{"formula": "monoclinic Li2Cu3Mn5Te10", "sg": "P2", "xc": "r2SCAN+rVV10", "maximum local magnetic moment [μB]": 4.19, "magnetisation μ0M [T]": 0.41, "absolute spin polarisation at the Fermi level [%]": 100, "FM stabilisation energy against the most favourable competing order [meV per magnetic atom]": 33}